crystal & symmetry & method & remark & result \\
\hline
zinc-blende SiGe & F-43m & GGA-PBEsol & doubtful: it includes the strain energy of another functional's geometry & energy relative to the Pm structure -9.11 meV/atom \\
hexagonal PdNi$_{3}$In$_{2}$ & P-6m2 & GGA-PBEsol & - & density of states within about 0.2 eV of the Fermi level 0.861 states/eV per atom \\